Simulation summary

Calculations on RbH2I2Br (Cm) with r²SCAN+rVV10 yield a density of 3.59 g/cm³ and a cohesive energy of 2.30 eV/atom.

With r²SCAN+rVV10, we obtain for ScPS4 (P-1) a calculated least direct gap of 2.16 eV.

With Boltzmann equation in PET-MAD, on a structure that the potential relaxed and DFT didn't, we obtain for Sc2CaS4 (C2/m) (temperature: 300) a mean lattice thermal conductivity at 300 K by the Boltzmann equation in a learned potential of 4.15 W/(m K), a lattice thermal conductivity in its best direction at 300 K by the Boltzmann equation in a learned potential of 6.93 W/(m K), a lattice thermal conductivity in its worst direction at 300 K by the Boltzmann equation in a learned potential of 1.54 W/(m K), a ratio of the best direction's lattice thermal conductivity to the worst's at 300 K by the Boltzmann equation in a learned potential of 4.50, a mean lattice thermal conductivity with one isotope of each element at 300 K by the Boltzmann equation in a learned potential of 4.18 W/(m K) and a mean width of the phonons, as a share of their frequency, at 300 K by the Boltzmann equation in a learned potential of 1.4 %.

Calculations on Sr6Ni2ZnGe (Pmm2) with r2SCAN meta-GGA yield a volume of 36.5 Å³ per atom.

With r2SCAN meta-GGA, we obtain for Rb2TiO3 (I4mm) a net magnetic moment of 0.00 μB per atom.

Calculations on ordered Mg0.5Zn0.5Te0.25Se0.75 (Amm2) with r²SCAN+rVV10 yield a formation energy of -1.01 eV per atom.

With HSE06 hybrid DFT, we obtain for BaLiCl3 (P4/mbm) a volume of 23.9 Å³ per atom.

With r2SCAN meta-GGA, we obtain for HgCd (P4/mmm) a volume of 23.1 Å³ per atom.

Calculations on LuSnSbO6 (P312) with HSE06 hybrid DFT yield a calculated band gap of 4.84 eV.

Calculations on Cs2TeO3 (P-3) with r²SCAN with spin-orbit coupling yield a spin splitting at the valence edge in r2SCAN of 0.000 meV, a Rashba coefficient of the valence edge in r2SCAN of 0.00 eV Å, a spin splitting at the conduction edge in r2SCAN of 0.000 meV, a Rashba coefficient of the conduction edge in r2SCAN of 0.00 eV Å and a valley splitting of the valence edge in r2SCAN of 0.000 meV.

With r2SCAN meta-GGA, we obtain for TmRhO3 (Pnma) a shear modulus of 79 GPa and a Young's modulus of 211 GPa.

Calculations on ZnRh2Co (Fm-3m) with r2SCAN meta-GGA yield a lead of parallel spins over the best other order of 81 meV per magnetic atom.

With r²SCAN, of the electrons alone, at long wavelengths, we obtain for K2Pb2O3 (I213) a refractive index of 2.166 and a birefringence of 0.000.

Calculations on sphalerite-type CdTe with HSE06 hybrid DFT yield a calculated band gap of 1.54 eV. As measured, it has a band gap of 1.47 eV (direct).

With PET-OMat, harmonic, on a structure that the potential relaxed and DFT didn't, we obtain for GdScReH6 (F-43m) (element: H) a lowest optical phonon at Γ (negative if imaginary) by a learned potential of 99 cm⁻¹, a highest phonon at Γ without the LO shift by a learned potential of 1718 cm⁻¹, a lowest phonon among the waves that double the cell (negative if imaginary) by a learned potential of 45 cm⁻¹, a most imaginary phonon (negative, or 0 if there is none) by a learned potential of 0 cm⁻¹, a top of the phonon spectrum by a learned potential of 1750 cm⁻¹ and a mean phonon frequency by a learned potential of 652 cm⁻¹.

Calculations on PbTl2Sb (P4/nmm) with PBEsol, quasi-harmonic to first order yield a mean linear thermal expansion at 300 K by PBEsol of 32.4 10⁻⁶/K, a mean Grüneisen parameter at 300 K by PBEsol of 2.63 and a thermal pressure coefficient at 300 K by PBEsol of 3.77 MPa/K.